First-principles data

Within TASK on r2SCAN geometries, bulk BAs (F-43m) in which 1.56% of the arsenic sites are occupied by sulfur (impurity density 5.7×10²⁰ cm⁻³) (periodic array of neutral dopants, at the undoped r2SCAN lattice, no spin-orbit coupling) (remark: not checked against measurements) is found to have an E_F − E_C (undoped host with the same number of electrons in jellium) of 0.205 eV.
Within PBE0-D3(BJ)/SMD//B3LYP-D4, Ge–O bond cleavage in Ge(OH)2F-OSiH3 (a cluster model of SiGe oxide) by aqueous OH⁻ (3 further explicit waters, etchant at 1 mol/L, associative path) (remark: this method missed its lab check; no saddle was found, so a constrained structure stands in for it; in ωB97M-V/SMD it lies below a neighboring minimum, so is no barrier from that side) is found to have a relative Gibbs energy of TS1 (Ge-O formation, 25 °C, separated reactants taken as zero) of -3.0 kJ/mol.
Within r2SCAN, an O atom (bonded to 3 In and 1 Ga at 1.90 to 2.32 Å) in amorphous In-Ga-Zn oxide (In:Ga:Zn = 3:2:1) (defect-free, quenched sample 4) (remark: such values missed their lab check; a learned potential made the glass) is found to have a ¹⁷O NMR quadrupolar coupling parameter C_Q of 4.57 MHz and a quadrupolar asymmetry parameter η_Q of 0.51.
the reaction CH3CH2OH* → CH2CH2OH* + H* on Ir(111) precovered with 2.5 Me-amd per nm² (1.61 nm² cell, Me-amd: N,N'-dimethylacetamidinate) was studied in rev-vdW-DF2, where its d(C–H) at the transition state for the bond being cleaved equals 1.48 Å, its imaginary frequency of the transition state (magnitude, rigid slab) equals 813 cm^-1, its net Bader charge of the adsorbate at the transition state equals -0.08 e and its E_ZPE(TS) − E_ZPE(IS) equals -0.16 eV.
One impact of a neutral 25 eV F atom on pristine TiN(100) (incident along the normal, aimed at a point 0.1 Å from the highest Ti atom, on a line that passes 0.10 Å from Ti 0.2 Å below the top and 0.10 Å from N 2.2 Å below the top, slab at 0 K, depths below the host's highest atom, negative above it) was studied in r2SCAN molecular dynamics (remark: one trajectory, not a mean), where its E_kin,slab(t = 27.9 fs) equals 8.30 eV, its E_kin,slab(t = 68.9 fs) equals 9.12 eV and its E_kin,slab(t = 151.7 fs) equals 7.81 eV.
Hafnium-site cobalt in zircon-type hafnium orthosilicate (in its lowest form at each charge) was studied in DD-r2SCAN (remark: not checked against measurements), where its (0/−) charge transition level above the VBM equals 1.62 eV, its pressure coefficient of the energy separation from the VBM up to the (0/-1) level equals -2 meV/GPa and its pressure dependence of the (0/-1) level depth below E_C, d(E_C − E_T)/dP equals 26 meV/GPa.
The reaction Si-N + CH3OH → Si-OCH3 + H-N of one molecule with one Si-N bond in amorphous SiBCN with 8% H (modelled as Si28B24N54C8H10) (at the bond with the lowest transition state found) was studied in PBE0-D3(BJ) on r2SCAN+rVV10 geometries (remark: barely checked against measurements; the glass is a bond-switching model; this glass's gap and easiest reactions may be those of defects; probably about 0.2 eV too low, to judge by coupled cluster on molecules), where its transition-state energy above the molecule's lowest state beside the bond equals 0.43 eV.
The band of the Hf-Cl stretch of Cl bonded to Hf (mixed with the antisymmetric Hf-O stretch of OH bonded to two Hf; 2 modes per cell) at the reacting site before the step O-HfCl3* + H2O → O-HfCl2(OH)* + HCl (earlier: HfCl4 binds at O-H and loses Cl as HCl) on amorphous HfO2 with 6.7 OH per nm² (1.2 nm² cell) was studied in r2SCAN+rVV10 (remark: one small patch, and a learned potential made the glass), where its average bond length for the stretching mode equals 2.351 Å and its k_∥ (Cartesian, interatomic, along the bond) equals 13.4 eV/Å².
An I atom (bonded to Hf, and to Ti of the surface; one of 3 alike) of intact adsorbed HfI4 on surface-hydroxylated anatase TiO2(001) (4.7 OH_t/nm²) (coverage 0.78 per nm²) was studied in PBEsol ΔSCF on r2SCAN+rVV10 geometries (remark: not checked against measurements; the real surface's full reconstruction is left out), where its I 3d5/2 binding energy shift relative to I bonded to Hf in gas-phase HfI4 equals -1.58 eV.
Within RPBE, H segregant at the coincidence interface between Ir(111) and β-Si3N4(0001) (one solute atom per 1.60 nm², matched at 25:3 surface cells, rotated by 30°, Si3N4 strained by 3.2% and 3.2%) (remark: the same calculation in r2SCAN missed its lab check; an idealized interface, with no sites tried inside the Si3N4; the fracture surfaces are metastable; includes a transfer of charge that parted faces wouldn't have) is found to have a free-surface minus interface segregation energy per solute atom (Rice-Wang, negative = embrittling), with the solute on the Si3N4 fracture surface of -0.06 eV.
Within r2SCAN+rVV10, a surface N atom (bonded to 2 Si, and to B of the adsorbate; level with the adsorbate-free surface's top heavy atom) beside reacted BCl3 (split into BCl2 (on N) and Cl (on Si)) on bare β-Si3N4(10-10) (coverage 0.76 per nm²) (remark: other products may be lower) is found to have a min. N-Si bond distance of 1.73 Å, a longest N–Si bond length of 1.75 Å and a r(N_surf–B_ads) of 1.42 Å.
Magnesium-site antimony in MgZn3Se4 (P-43m) (an ordered alloy) was studied in DD-RSH-CAM, where its q_max (stable charge states) equals 3 e and its lowest stable charge state q equals -1 e.
CFO(ads) → CO(ads) + F(ads) on the Pt(111) surface was studied in harmonic transition-state theory on rev-vdW-DF2 (remark: this method missed its lab check on barriers), where its lg(k_fwd/s⁻¹) at 200 °C equals 9.8, its lg(k_fwd/s⁻¹) at 300 °C equals 10.3, its lg(k_fwd/s⁻¹) at 400 °C equals 10.6 and its log10 of the reverse rate coefficient in s⁻¹ per surface site at 300 °C, for unit coverages of the reacting species equals 8.5.
Hf(NEtMe)4 adsorbed on Ge(100)-(2×1), with one Cl on each dimer atom (coverage 0.39 per nm², intact) was studied in rev-vdW-DF2//r2SCAN+rVV10 (remark: not checked against measurements; the gap nearly closes, so it's sensitive to the cell and method; at best metastable, as a reacted form is lower in r2SCAN+rVV10), where its adsorption energy E_ads (negative = exothermic) equals -0.70 eV.
Within rev-vdW-DF2//r2SCAN+rVV10, the reaction GeH4(g) → GeH3* + H* (dissociative adsorption; GeH3 goes to the In atom and H to the As atom) at two bonded surface atoms (bare In and bare As) on clean InAs(110) (1.57 nm² cell) (remark: r2SCAN+rVV10 missed its lab check on barriers) is found to have a surface reaction barrier from the adsorbed reactant, E_act of 1.21 eV, a transition-state energy relative to the separated reactants of 0.94 eV, a reverse barrier of 1.00 eV and an energetic span of the reaction path (largest rise from any state to a later one) of 1.21 eV.
Within rev-vdW-DF2, an ordered monolayer of the carboxylic acid C5H10O2 (R-COOH → RCOO* + H*, R = butyl, H* on a surface anion) on bare MgO(100) surface (remark: this kind of calculation missed its lab check) is found to have a grafting density σ with minimum energy per molecule (σ = 3.25, 3.79 or 4.55) of 4.55 molecules/nm².
Within r2SCAN with HSE06 band edges, gallium-site iridium in GaAl3P4 (P-43m) (an ordered alloy) is found to have a q_max (stable charge states) of 2 e and a lowest stable charge state q of -1 e.
Within r2SCAN ΔSCF on r2SCAN+rVV10 geometries, a Ni atom (bonded to 4 C, and to 3 Ru of the surface) of intact adsorbed NiCp2 on pristine Ru(0001) (coverage 0.99 per nm²) (remark: not checked against measurements; partly dissociated, with a bond stretched by over 18%; less sure for a transition metal in a compound) is found to have an E_B(Ni 2p3/2) + Φ(adsorbate-free surface) − E_B(Ni 2p3/2 of Ni bonded to 4 C in gas-phase Ni(CO)4) of -4.23 eV, a nickel 2p3/2 chemical shift (initial-state part, relative to nickel bonded to 4 C in Ni(CO)4 vapour, after adding the work function of the surface without adsorbates) of -1.47 eV and a final-state (FS) term of the Ni 2p3/2 CLS (ref. Ni bound to 4 C in Ni(CO)4 gas, adsorbate-free surface WF added) of -2.76 eV.
Within RPBE at r2SCAN's lattice, a pair made of substitutional arsenic and substitutional oxygen in cubic diamond (carbon) (charge +1, Cs symmetry, atom: the defect's O, with 2 C and 1 As as neighbours) is found to have a highest local vibrational mode (LVM) frequency with only this atom allowed to move of 850 cm^-1.
Fluorine trapped by the titanium vacancy in Ti2AlN (P6_3/mmc) was studied in r2SCAN+rVV10 on rescaled r2SCAN geometries (remark: not checked against measurements), where its log10 of the vacancy-to-host-atom ratio at which half of the fluorine is trapped at 100 °C equals -14.0, its log10 of the vacancy-to-host-atom ratio at which half of the fluorine is trapped at 400 °C equals -8.0 and its log10 of the vacancy-to-host-atom ratio at which half of the fluorine is trapped at 800 °C equals -5.2.
Beryllium diffusion by exchange with a vacancy in titanium diboride (TiB2) (P6/mmm) (on Ti's site, paired with a vacancy of Ti) was studied in r2SCAN (remark: this method missed its lab check; may not be converged with the cell's size), where its extrinsic diffusion activation energy (fixed vacancy concentration) equals 4.79 eV.
gaseous NbF2Cl3 (name: trichlorodifluoroniobium) was studied in binary-encounter-Bethe (BEB) theory on G0W0 levels//ωB97X-D3(BJ) (remark: not checked against measurements), where its total electron impact ionisation cross-section at 15 eV equals 1.14 Å², its total electron impact ionisation cross-section at 20 eV equals 4.74 Å², its total electron impact ionisation cross-section at 30 eV equals 9.88 Å², its total electron impact ionisation cross-section at 50 eV equals 14.4 Å², its total electron impact ionisation cross-section at 70 eV equals 15.6 Å² and its total electron impact ionisation cross-section at 100 eV equals 15.6 Å².
Within rev-vdW-DF2, the band of the O-H stretch of hydrogen-bonded OH bonded to Ga and In (one mode per cell) at the reacting site before the step O-H* + O-AlMe2* → (O)2AlMe* + CH4 (earlier: AlMe3 monomer binds at O-H and loses Me as CH4) on amorphous InGaZnO4 slab bearing 6.9 OH per square nanometer of surface (1.2 nm² cell) (remark: such values missed their lab check in r2SCAN+rVV10; one small patch, and a learned potential made the glass) is found to have an ω_harm of 3286 cm^-1.
Within HSE06, C on O's site next to F on O's site in bixbyite In2O3 (Ia-3) (charge 0, spin 1/2, about C1 symmetry, nucleus: In with 4 O at 2.11 to 2.23 Å and 1 C at 2.17 Å, 2.17 Å from the atom with the most spin) (remark: this charge is never the stable one; the sign means little, as η is near 1) is found to have a C_Q(¹¹⁵In) of -358 MHz and an electric field gradient asymmetry parameter of 0.90.
Within ωB97M-V//ωB97X-D3(BJ), gaseous SeMe(NiPr2) (name: (diisopropylamido)(methyl)selenium) (remark: the ion is at best metastable) is found to have an E(cation, optimized) − E(cation, neutral geometry) of -0.82 eV.
Within r2SCAN+rVV10//rev-vdW-DF2, RhF6(ads) → RhF5(ads) + F(ads) on RhSi(011) (MnP structure, b < a < c), Si termination, Si precoverage 12.6 nm⁻² (1.58 nm² cell) (remark: the same calculation in rev-vdW-DF2 missed its lab check on clean surfaces' barriers; the surface itself rearranges; the layer rearranges into a higher form than its reference, and a lower one may exist; the search may have missed a lower arrangement of the layer; no saddle was found on the path; further bonds break past the saddle) is found to have a maximum energy along the proposed reaction path, relative to the gas-phase reactant of -8.54 eV.
Within HSE06, Sc on Al's site next to Y on Al's site in wurtzite AlN (P63mc) (charge -1, spin 1/2, about C1 symmetry, nucleus: N with 4 Al at 1.87 to 1.93 Å, 3.62 Å from the atom with the most spin) (remark: the sign means little, as η is near 1) is found to have a C_Q(¹⁴N) of 0.13 MHz and an electric field gradient asymmetry parameter of 0.93.
an added Re atom in a-W39Si23N38 (relaxed from the largest voids, mean over sites) was studied in RPBE on r2SCAN geometries (remark: the same calculation in r2SCAN missed its lab check; a learned potential made the glass; the glass settled further at some sites; single hops understate the barrier to diffusion), where its minimum single-hop barrier equals 1.41 eV and its saddle-point energy of the lowest-barrier hop relative to bulk Re equals 2.35 eV.
Within ωB97M-V//ωB97X-D3(BJ), the gas-phase dissociative ionization e⁻ + ScCp2Br → ScCpBr⁺ + Cp + 2 e⁻ (remark: not checked against measurements) is found to have a thermochemical threshold at 0 K of 10.24 eV.
Oxygen-site carbon in cassiterite (stannic oxide) (net spin 0 μB at charge +4 and 1 μB at charge +3, in a metastable form at charge +4 and +3) was studied in DD-r2SCAN (remark: it has rearranged away from the named sites; one charge is never the lowest (negative U); the same atoms are lower as another defect; an unsure charge correction; such values missed their lab check), where its Franck–Condon relaxation energy in charge state +4 after a vertical transition from charge state +3 equals 1.42 eV, its Huang-Rhys parameter for charge state +4, from the relaxed geometry of charge state +3 equals 38, its ħΩ (charge +4, +4/+3 configuration coordinate) equals 33 meV, its ħΩ (charge +3, +4/+3 configuration coordinate) equals 32 meV and its PL FWHM (0 K, hole capture, initial charge +3) equals 0.57 eV.
Mn solute at the fcc Rh Σ3 (112)[1-10] STGB (substituting for Rh, 1.41 solute atoms per nm²) was studied in PBEsol + Landauer transport (remark: the same calculation in r2SCAN missed its lab check on pure metals' clean boundaries; the solute hardly binds there; the solute's site lies off the boundary plane; what a magnetic solute adds depends strongly on the functional; may not be converged), where its solute contribution to the specific grain boundary resistance equals 0.039 fΩ m², its areal resistance equals 0.425 fΩ m², its electron reflection coefficient R (mean) equals 49.4 % and its conductance per area from the Landauer formula equals 1.162 ×10¹⁵ S/m².
Within ωB97X-D3(BJ), gaseous ScEt2(NH2)⁺ (doublet, cation of: amidodiethylscandium) is found to have a zero-point vibrational energy (ZPVE) of 4.068 eV.